DFT results

transition state for the gas-phase protolysis reaction MoO2BrF + HF → MoO2F2 + HBr, via the spin-singlet route / ωB97X-D3(BJ) / Mo-Br distance (breaking bond): 2.76 Å / Mo-Br Mayer bond order (breaking bond): 0.52 / H-F distance (breaking bond): 1.32 Å / H-F Mayer bond order (breaking bond): 0.26 / Mo-F distance (forming bond): 2.02 Å / Mo-F Mayer bond order (forming bond): 0.49
pre-reactive complex for gas-phase ligand exchange between MoBr4 and SiH3N(CH3)2 to give Mo(N(CH3)2)Br3 and SiH3Br, triplet state / ωB97X-D3(BJ) / Mo-Br distance (bond that the reaction breaks): 2.40 Å / Mo-Br Mayer bond order (bond that the reaction breaks): 1.07 / Si-N distance (bond that the reaction breaks): 1.81 Å / Si-N Mayer bond order (bond that the reaction breaks): 0.82 / Mo-N distance (bond that the reaction forms): 2.33 Å / Mo-N Mayer bond order (bond that the reaction forms): 0.35